Computed values

With LDA, we obtain for L12 Ni3Ge (remark: without LO-TO splitting) a highest zone-center phonon frequency of 303 cm-1.